compound & case & theory & remark & initial-state O 1s binding-energy shift (relative to its element's mean in the defect-free film) [eV] & initial-state O 1s binding-energy shift (relative to the same atom without the defect) [eV] \\
\hline
InGaZnO$_{4}$ in the amorphous state & O atom (bonded to 2 Ga and 1 Zn; 3.91 Å from the defect) at an O vacancy (charge +2; the missing O was bonded to 2 Ga and 1 Zn; nearest metals Zn at 1.9 Å, Ga at 2.1 Å, Ga at 2.7 Å, In at 3.6 Å and Ga at 3.8 Å) & DFT (r2SCAN) & not checked against measurements; a learned potential made the glass; includes a lasting rearrangement of the glass; without the cell's charged background, about 0.2 eV higher per unit of positive charge; with the core hole its sign may differ & 0.46 & -0.23 \\